{"compound": "gaseous NHMe", "system": "name: methylaminyl radical", "method": "binary-encounter-Bethe (BEB) theory on G0W0 levels//ωB97X-D3(BJ)", "remark": "not checked against measurements", "total electron impact ionisation cross-section at 12 eV [Å²]": 0.126, "total electron impact ionisation cross-section at 15 eV [Å²]": 0.535, "total electron impact ionisation cross-section at 20 eV [Å²]": 1.67, "total electron impact ionisation cross-section at 30 eV [Å²]": 3.45, "total electron impact ionisation cross-section at 50 eV [Å²]": 5.02, "total electron impact ionisation cross-section at 70 eV [Å²]": 5.41}
{"compound": "gaseous SnCl3(OMe)", "system": "name: trichloro(methoxo)tin", "method": "binary-encounter-Bethe (BEB) theory on G0W0 levels//ωB97X-D3(BJ)", "remark": "not checked against measurements", "total electron impact ionisation cross-section at 12 eV [Å²]": 0.0636, "total electron impact ionisation cross-section at 15 eV [Å²]": 1.94, "total electron impact ionisation cross-section at 20 eV [Å²]": 6.18, "total electron impact ionisation cross-section at 30 eV [Å²]": 12.1, "total electron impact ionisation cross-section at 50 eV [Å²]": 16.8, "total electron impact ionisation cross-section at 70 eV [Å²]": 17.7}
{"compound": "gaseous TaCl4(OEt)", "system": "name: tetrachloro(ethoxo)tantalum", "method": "binary-encounter-Bethe (BEB) theory on G0W0 levels//ωB97X-D3(BJ)", "remark": "not checked against measurements", "total electron impact ionisation cross-section at 12 eV [Å²]": 0.369, "total electron impact ionisation cross-section at 15 eV [Å²]": 3.24, "total electron impact ionisation cross-section at 20 eV [Å²]": 9.28, "total electron impact ionisation cross-section at 30 eV [Å²]": 17.5, "total electron impact ionisation cross-section at 50 eV [Å²]": 24.0, "total electron impact ionisation cross-section at 70 eV [Å²]": 25.3}
{"compound": "gaseous Ta(vinyl)Cl4", "system": "name: tetrachloro(vinyl)tantalum", "method": "binary-encounter-Bethe (BEB) theory on G0W0 levels//ωB97X-D3(BJ)", "remark": "not checked against measurements", "total electron impact ionisation cross-section at 12 eV [Å²]": 0.413, "total electron impact ionisation cross-section at 15 eV [Å²]": 3.33, "total electron impact ionisation cross-section at 20 eV [Å²]": 9.11, "total electron impact ionisation cross-section at 30 eV [Å²]": 16.7, "total electron impact ionisation cross-section at 50 eV [Å²]": 22.4, "total electron impact ionisation cross-section at 70 eV [Å²]": 23.3}
{"compound": "gaseous SF2Cl", "system": "name: chlorodifluorosulfur", "method": "binary-encounter-Bethe (BEB) theory on G0W0 levels//ωB97X-D3(BJ)", "remark": "not checked against measurements", "total electron impact ionisation cross-section at 12 eV [Å²]": 0.0881, "total electron impact ionisation cross-section at 15 eV [Å²]": 0.861, "total electron impact ionisation cross-section at 20 eV [Å²]": 2.46, "total electron impact ionisation cross-section at 30 eV [Å²]": 5.21, "total electron impact ionisation cross-section at 50 eV [Å²]": 7.82, "total electron impact ionisation cross-section at 70 eV [Å²]": 8.63}
{"compound": "gaseous LaCl2(OtBu)", "system": "name: (tert-butoxo)dichlorolanthanum", "method": "binary-encounter-Bethe (BEB) theory on G0W0 levels//ωB97X-D3(BJ)", "remark": "not checked against measurements", "total electron impact ionisation cross-section at 12 eV [Å²]": 0.918, "total electron impact ionisation cross-section at 15 eV [Å²]": 4.26, "total electron impact ionisation cross-section at 20 eV [Å²]": 10.2, "total electron impact ionisation cross-section at 30 eV [Å²]": 18.3, "total electron impact ionisation cross-section at 50 eV [Å²]": 24.8, "total electron impact ionisation cross-section at 70 eV [Å²]": 26.0}
{"compound": "gaseous Si(CH2tBu)(OMe)3", "system": "name: trimethoxy(neopentyl)silane", "method": "binary-encounter-Bethe (BEB) theory on G0W0 levels//ωB97X-D3(BJ)", "remark": "not checked against measurements", "total electron impact ionisation cross-section at 12 eV [Å²]": 0.539, "total electron impact ionisation cross-section at 15 eV [Å²]": 3.33, "total electron impact ionisation cross-section at 20 eV [Å²]": 10.2, "total electron impact ionisation cross-section at 30 eV [Å²]": 20.7, "total electron impact ionisation cross-section at 50 eV [Å²]": 29.6, "total electron impact ionisation cross-section at 70 eV [Å²]": 31.8}
{"compound": "gaseous GeOBr2", "system": "name: dibromooxogermanium", "method": "binary-encounter-Bethe (BEB) theory on Hartree-Fock orbitals with an ωB97M-V threshold", "remark": "not checked against measurements", "total electron impact ionisation cross-section at 12 eV [Å²]": 0.169, "total electron impact ionisation cross-section at 15 eV [Å²]": 1.47}